C16H11BrO (space group P21/c), at 1 GPa
functional: rVV10
hole mass (harmonic mean over directions): 3.376 m_e